First-principles data

DFT-r2SCAN predicts that a (-111)-oriented surface of triclinic Cu5GaSi2Se8 (No. 1) (remark: may be polar) has a surface energy per unit area of 0.41 J/m^2. DFT-r2SCAN gives the (10-11) surface of SrIr2P2 (P3221) (remark: may be polar) a surface energy per unit area of 1.37 J/m^2. DFT-PBEsol predicts that a (11-20)-oriented surface of hexagonal Y-Pd-Ga compound YPd2Ga (No. 194) has a surface energy per unit area of 1.42 J/m^2. DFT-r2SCAN predicts that the (211) surface of Ta3Re2C (P4132) has a surface energy per unit area of 3.02 J/m^2. r²SCAN+rVV10 predicts that the (100) surface of CaPbS2 (I41/amd) has a surface energy per unit area of 0.44 J/m^2. DFT-r2SCAN gives a (101)-oriented surface of monoclinic TaIr4Si (tantalum iridium silicide) (No. 11) a surface energy per unit area of 2.40 J/m^2. DFT-r2SCAN gives a (210)-oriented surface of monoclinic Co2SiP (No. 14) (spin-unpolarized) a surface energy per unit area of 1.93 J/m^2. DFT-r2SCAN predicts that a (0001)-oriented surface of rhombohedral Ti3Fe5Ge2 (titanium iron germanide) (No. 166) (spin-unpolarized) (remark: may be polar) has a surface energy per unit area of 3.19 J/m^2. DFT-r2SCAN predicts that the (011) surface of Y3Ge5 (Fdd2) has a surface energy per unit area of 0.92 J/m^2. DFT-r2SCAN predicts that the (100) surface of TlBa2TaO6 (Fm-3m) has a surface energy per unit area of 1.07 J/m^2. DFT-r2SCAN gives the (110) surface of RbBa2Sr2Ca2H5S4 (Ccce) a surface energy per unit area of 0.53 J/m^2. DFT-r2SCAN predicts that a (11-20)-oriented surface of trigonal Pt-In compound Pt2In3 (No. 164) has a surface energy per unit area of 0.91 J/m^2.